## ScInYN3 in P-3m1, C substituting for N (CN) (next to 6 In), doped with 5.56% carbon
RPBE results
remark: doubtful: the moment doesn't fit the electron count, so bands are partly filled on this k-mesh
total magnetization of the cell: 0.880 Bohr magnetons
highest spin moment of any atom: 0.191 Bohr magnetons

## Li2CaSiO4 in I-42m, (100) face, film thickness 5.0 Å
DFT-PBEsol results
computed energy band gap: 3.55 eV

## Nb6AlSn in Pm-3
DFT-r2SCAN results
mass density: 8.109 g/cm3
mean nearest-neighbour distance: 2.629 Å
lattice parameter along the a axis: 5.241 Å
average distance between Al and its 12 nearest neighbours: 2.910 Å
average distance between Sn and its 12 nearest neighbours: 2.951 Å

## Ca3BN3 in P4/mmm, neutral N-site vacancy (VN) (5-fold site), cell size N_atoms = 28
DFT-PBE results
highest spin moment of any atom: 0.078 Bohr magnetons

## ordered Ga0.5Al0.5P in Pmc2_1, (010) face, film thickness 20.0 Å
DFT-PBEsol results
E_vac − E_CBM: 3.90 eV

## ordered CdGe0.5Si0.5O3 in R3, Bi substituting for Si (BiSi), 1 of 4 replaced
DFT (LDA) results
total magnetization of the cell: 0.925 Bohr magnetons
highest spin moment of any atom: 0.139 Bohr magnetons

## CoCu2 in I4/mmm, (001) surface, 11.0 Å film
DFT-PBEsol results
electronic density of states near the Fermi level (within about 0.2 eV): 0.895 states/eV per atom
electron spin polarization in an energy window around E_F: -62.97 %
highest spin moment of any atom: 1.669 Bohr magnetons

## ordered AlP0.4As0.6 in R3m, (11-20) face, film thickness 4.0 Å
rSCAN results
computed minimum direct band gap: 2.457 eV

## La2ScAlO6 in I4/m
DFT-PBEsol results
lattice parameter along the a axis: 5.494 Å
c lattice constant: 7.852 Å
mass density: 6.246 g/cm3
mean nearest-neighbour distance: 2.030 Å
average distance between La and its 8 nearest neighbours: 2.609 Å

## TiTa2NbO8 in C2/m
DFT-PBE results
electronic density of states near the Fermi level (within about 0.4 eV): 0.551 states/eV per atom

## HfTiO4 in Pmc21, (110) surface, 3.6 Å film
DFT-PBEsol results
E_vac − E_CBM: 3.61 eV

## ordered In0.25Ga0.25Al0.5Sb in Cm, (010) face, film thickness 11.0 Å
rSCAN results
computed minimum direct band gap: 0.935 eV

## HgZn2S3 in P3m1, Se substituting for S (SeS) (site 5 of 6), 1 of 18 replaced
DFT-r2SCAN results
lattice parameter along the a axis: 3.916 Å
c lattice constant: 19.66 Å
average of the 4 shortest interatomic distances from the doping site: 2.571 Å
atomic volume change ΔΩ/Ω_0: 0.718 %

## Al2O3 in R3m, (11-20) face, film thickness 9.1 Å
DFT (LDA) results
ionization energy: 6.87 eV

## ordered GeS0.75Se1.25 in C2, (100) face, film thickness 15.3 Å
DFT-PBE results
E_vac − E_CBM: 4.35 eV

## Si3CGe2 in Cm, neutral C antisite on the Ge site (CGe), 30 atoms per supercell, pure elements as reference
DFT (LDA) results
remark: doubtful: it includes the strain energy of another functional's geometry
formation enthalpy: 1.89 eV

## ordered In0.5Ga0.5P0.5Sb0.5 in P3m1, As substituting for P (AsP) (next to 1 Ga and 3 In), 1 of 8 replaced
PET-OMat-S+D3(BJ) (machine-learned potential) results
energy of substitution: 0.07 eV

## AgCuI2 in P3m1, (11-20) surface, 10.8 Å film
DFT-PBE results
E_vac − E_CBM: 3.24 eV

## β-cristobalite SiO2 in I-42d, (110) face, film thickness 12.5 Å
revPBE+D3(BJ) results
remark: doubtful: it includes the strain energy of another functional's geometry
surface energy per unit area: 1.94 J m⁻²
experimental value: SiO2 (amorphous): mean surface energy 0.27 J/m² (surface enthalpy)

## RhCo4Ni2 in R3m, (11-20) surface, 6.4 Å film
DFT-PBE results
net magnetic moment μ: 1.32 Bohr magnetons per atom

## delafossite CuInO2 in R-3m, (11-20) face, film thickness 5.0 Å
DFT-PBE results
mean nearest-neighbour distance: 1.907 Å
z_max − z_min of the slab's atomic positions: 3.315 Å
shortest interatomic contact: 1.815 Å

## LiPd2Sn in Fm-3m, neutral Sn antisite on the Li site (SnLi), 32 atoms per supercell, pure elements as reference
DFT-PBE results
formation enthalpy: 1.35 eV

## beta-Ga2O3 in C2/m, (100) surface, 18.2 Å film
DFT-r2SCAN results
remark: doubtful: it includes the strain energy of another functional's geometry
surface energy per unit area: 0.73 J m⁻²

## PtNi2 in P-3m1, (10-11) surface, 8.5 Å film
DFT-PBEsol results
computed energy band gap: 0.00 eV